At the harmonic transition-state theory on r²SCAN+rVV10//rev-vdW-DF2 level, Hf(NH2)(a) → Hf(a) + NH2(a) on the (100) face of HfN exposing both Hf and N (remark: the same calculation in rev-vdW-DF2 missed its lab check on barriers; the program warned about an electronic state) shows a decadic logarithm of the forward rate coefficient in s⁻¹ at 200 °C of -0.4, a decadic logarithm of the forward rate coefficient in s⁻¹ at 300 °C of 1.9, a decadic logarithm of the forward rate coefficient in s⁻¹ at 400 °C of 3.5 and a log10 of the site-normalized backward rate constant in s⁻¹ at unit coverages, 300 °C of 10.9.

According to harmonic transition-state theory on optB88-vdW//rev-vdW-DF2, the reaction Si2H6* + Br* → SiH3SiH2* + HBr* on Si-terminated tetragonal WSi2(112) (remark: the same calculation in rev-vdW-DF2 missed its lab check on barriers; a lower path, on which other bonds change too, may exist) has a log10 of the forward rate constant in s⁻¹ at 200 °C, per site at unit coverages of -1.5, a log10 of the forward rate constant in s⁻¹ at 300 °C, per site at unit coverages of 0.9, a log10 of the forward rate constant in s⁻¹ at 400 °C, per site at unit coverages of 2.5 and a log10 of the site-normalized backward rate constant in s⁻¹ at unit coverages, 300 °C of 6.5.

According to harmonic transition-state theory on r²SCAN+rVV10//rev-vdW-DF2, MoO(OH)Cl2* → MoO2Cl2* + H* on the Si-terminated (10-11) surface of hexagonal MoSi2 (remark: the same calculation in rev-vdW-DF2 missed its lab check on barriers) has a decadic logarithm of the forward rate coefficient in s⁻¹ at 200 °C of 7.4, a decadic logarithm of the forward rate coefficient in s⁻¹ at 300 °C of 8.3, a decadic logarithm of the forward rate coefficient in s⁻¹ at 400 °C of 9.0 and a log10 of the site-normalized backward rate constant in s⁻¹ at unit coverages, 300 °C of 0.8.

At the harmonic transition-state theory on RPBE//rev-vdW-DF2 level, the Langmuir–Hinshelwood step RhCl(PF3)2* + Zn(C2H5)* → Rh(PF3)2* + Zn(C2H5)Cl* on Rh(111) (remark: only an estimate, as no saddle converged; a reactant or product has no intact minimum) shows a log10 of the forward rate constant in s⁻¹ at 200 °C, per site at unit coverages of 7.4, a log10 of the forward rate constant in s⁻¹ at 300 °C, per site at unit coverages of 8.4 and a log10 of the forward rate constant in s⁻¹ at 400 °C, per site at unit coverages of 9.1.

According to harmonic transition-state theory on r²SCAN+rVV10//rev-vdW-DF2, TaBr5(a) + H(a) → TaBr4(a) + HBr(a) on TaSi2(10-12) (Si-terminated) (remark: the same calculation in rev-vdW-DF2 missed its lab check on barriers; the barrier may be far too high, as the path may not begin at the reactant's lowest pose) has a log10 of the forward rate constant in s⁻¹ at 200 °C, per site at unit coverages of -0.6, a log10 of the forward rate constant in s⁻¹ at 300 °C, per site at unit coverages of 1.9, a log10 of the forward rate constant in s⁻¹ at 400 °C, per site at unit coverages of 3.6 and a log10 of the site-normalized backward rate constant in s⁻¹ at unit coverages, 300 °C of 7.0.

According to harmonic transition-state theory on rev-vdW-DF2, RuOF* dissociation to RuO* + F* on Zn/Ru(0001) with 13.8 Zn atoms/nm² (periodic surface cell of 1.02 square nanometres) (remark: this method missed its lab check on clean surfaces' barriers) has a decadic logarithm of the forward rate coefficient in s⁻¹ at 200 °C of 11.0, a decadic logarithm of the forward rate coefficient in s⁻¹ at 300 °C of 11.3 and a decadic logarithm of the forward rate coefficient in s⁻¹ at 400 °C of 11.6.

According to harmonic transition-state theory on rev-vdW-DF2, the H-transfer step from adsorbed CH3C(CH)O to the Cu(111) surface, CH3C(CH)O* → CH3C(C)O* + H* (remark: this method missed its lab check on barriers) has a decadic logarithm of the forward rate coefficient in s⁻¹ at 200 °C of -0.7, a decadic logarithm of the forward rate coefficient in s⁻¹ at 300 °C of 1.8, a decadic logarithm of the forward rate coefficient in s⁻¹ at 400 °C of 3.5 and a log10 of the site-normalized backward rate constant in s⁻¹ at unit coverages, 300 °C of 8.0.

According to harmonic transition-state theory on r²SCAN+rVV10//rev-vdW-DF2, the reaction CH3OH* + F* → CH3O* + HF* on Ir(111) precovered with 11.6 F per nm² (periodic surface cell of 1.03 square nanometres) (remark: the same calculation in rev-vdW-DF2 missed its lab check on clean surfaces' barriers; only an estimate, as no saddle converged; may be too fast, as any rise to the separated fragments isn't counted) has a log10 of the forward rate constant in s⁻¹ at 200 °C, per site at unit coverages of 9.0, a log10 of the forward rate constant in s⁻¹ at 300 °C, per site at unit coverages of 9.8 and a log10 of the forward rate constant in s⁻¹ at 400 °C, per site at unit coverages of 10.3.

At the harmonic transition-state theory on RPBE//rev-vdW-DF2 level, cyclo[CCCCHCHCH]* → CCHCHCHCC* on Al-terminated Al3Ti(110) (remark: the saddle has no imaginary mode on a rigid slab) shows a decadic logarithm of the forward rate coefficient in s⁻¹ at 200 °C of -0.8, a decadic logarithm of the forward rate coefficient in s⁻¹ at 300 °C of 1.6, a decadic logarithm of the forward rate coefficient in s⁻¹ at 400 °C of 3.3 and a log10 kb(300 °C) in s⁻¹, backward reaction of 9.2.

According to harmonic transition-state theory on optB88-vdW//rev-vdW-DF2, the reaction Al(N(CH3)2)2(EtCp)* → Al(N(CH3)2)(EtCp)* + N(CH3)2* on Al/Ir-terminated IrAl(110) (remark: the same calculation in rev-vdW-DF2 missed its lab check on barriers) has a decadic logarithm of the forward rate coefficient in s⁻¹ at 200 °C of 1.7, a decadic logarithm of the forward rate coefficient in s⁻¹ at 300 °C of 3.7, a decadic logarithm of the forward rate coefficient in s⁻¹ at 400 °C of 5.1, a log10 of the site-normalized backward rate constant in s⁻¹ at unit coverages, 300 °C of 3.2 and a log10 of the reaction probability per gas-surface collision at 300 °C of 0.0.

According to harmonic transition-state theory on r²SCAN+rVV10//rev-vdW-DF2, Co(CH2CHCH2)(CO)3(a) + H(a) → Co(CO)3(a) + CH3CHCH2(a) on CoSi2(111) (Si-terminated) (remark: the same calculation in rev-vdW-DF2 missed its lab check on barriers; an adsorbed state has a lower form, perhaps behind a barrier; the path may rise further; a lower path, on which other bonds change too, may exist; only an estimate, as no saddle converged) has a log10 of the forward rate constant in s⁻¹ at 200 °C, per site at unit coverages of 2.7, a log10 of the forward rate constant in s⁻¹ at 300 °C, per site at unit coverages of 4.4 and a log10 of the forward rate constant in s⁻¹ at 400 °C, per site at unit coverages of 5.6.

At the harmonic transition-state theory on RPBE//rev-vdW-DF2 level, the reaction cyclo[CH(SiI)CHCHCHCH]* → (Cp)* + SiI* on Co/Si-terminated CoSi(100) shows a decadic logarithm of the forward rate coefficient in s⁻¹ at 200 °C of 7.0, a decadic logarithm of the forward rate coefficient in s⁻¹ at 300 °C of 8.3, a decadic logarithm of the forward rate coefficient in s⁻¹ at 400 °C of 9.2 and a log10 of the site-normalized backward rate constant in s⁻¹ at unit coverages, 300 °C of 6.6.